Simulation summary

DFT-HSE06 gives triclinic Na2HfSi2O7 (P-1) a calculated band gap of 6.48 eV.